First-principles data

Calculations on the InTiHfN(10-10) surface (space group P-3m1) with r²SCAN+rVV10 yield an E_vac − EF of 3.90 eV.
With r²SCANh, we obtain for Bi16Sc15SbO48 (space group R3) a mean atomic volume of 13.8 Å³/atom.
Experimentally, Bi4Ti3O12 (I4/mmm) has a density of 7.96 g/cm³ (tetragonal). Calculations on tetragonal bismuth titanate with r²SCAN+rVV10 yield a ρ of 8.27 g/cc, a signed distance to the hull of all other phases (positive above) of 53 meV atom⁻¹ and a cohesion energy of 5.42 eV per atom.
Calculations on the TaNiLaSrO6(010) surface (space group Cm) with r²SCAN+U yield an E_surf of 1.49 J/m^2.
Calculations on the Ni2Co3Y(10-10) surface (space group P6/mmm) with r2SCAN meta-GGA yield a ΔE_H2O* (r2SCAN) of -0.86 eV, a ΔE_NH3* (r2SCAN) of -0.91 eV and a r2SCAN adsorption energy difference (H2O minus NH3) of 0.058 eV.
With r2SCAN meta-GGA, we obtain for the O interstitial (O_i) in In2Se2S (space group I41md) an E_bind (single O interstitial) of 0.58 eV, a volume change on inserting one O atom of -16.1 Å3 and a ΔM_tot of the cell on adding one O atom of 0.00 μB.
With r²SCAN+U, we obtain for MnCuO2 (space group C2/m) an elastic shear modulus of 46 GPa and a Young modulus of 122 GPa.
With r2SCAN meta-GGA, we obtain for Ag6CaSi2 (space group P4/mmm) a ρ of 7.48 g/cc, a signed distance to the hull of all other phases (positive above) of 25 meV atom⁻¹, a cohesion energy of 3.33 eV per atom and a N(EF) of 0.29 per eV per atom.
Calculations on TiSc2O5 (space group Cmcm) with a search for surface states (r²SCAN) (remark: may differ on a face or cut of like energy) yield a calculated energy range of the band gap covered by surface states of 0.26 eV, a calculated energy by which filled surface states extend into the bandgap of 0.26 eV and a calculated intrusion of empty surface bands into the bulk gap of 0.00 eV.
Calculations on a neutral Zn vacancy (V_Zn) in ordered ZnSe0.2S0.8 (space group I-4m2) (Zn-rich chemical potentials) with r²SCAN+rVV10 yield a defect formation enthalpy ΔHf of 4.02 eV.
With PBE0, we obtain for GeSi2O6 (space group C2) a net magnetization of 0.00 μB per atom.
Experimentally, BaMoO4 (I41/a) has a density of 4.975 g/cm³ (298 K). Calculations on tetragonal barium molybdate with r²SCAN+rVV10 yield a ρ of 4.99 g/cc, a signed distance to the hull of all other phases (positive above) of -90 meV atom⁻¹ and a cohesion energy of 6.04 eV per atom.
With r2SCAN meta-GGA, we obtain for Hf5Ge3B (space group P63/mcm) a B0 of 148 GPa.
Experimentally, CuNi0.5Mn1.5O4 (alloy, spinel) has a saturation moment per atom of 0.45 μB (4.2 K). With r2SCAN meta-GGA, we obtain for Mn3NiCu2O8 (space group R-3m) a net magnetization of 0.50 μB per atom.
With r²SCAN+rVV10, without spin-orbit coupling, over all directions, we obtain for CdMg2S3 (space group Cc) an electron effective mass of 0.27 m_e.
With r2SCAN meta-GGA, we obtain for ZnBaOSe (space group Cmcm) a B0 of 59 GPa.
With HSE06 hybrid DFT, we obtain for MoZn16Sn15Sb16As16 (space group P1) a calculated E_gap of 0.81 eV.
Calculations on the Cu9BaSi4(001) surface (space group I4/mcm) with r2SCAN meta-GGA yield an E_surf of 1.22 J/m^2.
With r2SCAN meta-GGA, we obtain for Zr7As4 (space group C2/m) a B0 of 133 GPa.
Calculations on the ordered YW0.0625Mo0.9375O3(211) surface (space group P-1) with r²SCAN+U yield an E_surf of 1.69 J/m^2.
With r2SCAN meta-GGA, we obtain for the (001) surface of Ag8Hg3RhSn4Se16 (space group Cm) an E_surf of 0.15 J/m^2.
Calculations on a neutral Cu vacancy (V_Cu) in GaCd2CuSe4 (space group I-42m) (Cu-rich chemical potentials) with r2SCAN meta-GGA yield a defect formation enthalpy ΔHf of 0.50 eV.
With r2SCAN meta-GGA, we obtain for double perovskite ReZnBa2O6 a ρ of 7.77 g/cc, a signed distance to the hull of all other phases (positive above) of 3 meV atom⁻¹ and a cohesion energy of 5.41 eV per atom.
With r2SCAN meta-GGA, we obtain for GdAuZn2 (space group Fm-3m) a B0 of 97 GPa.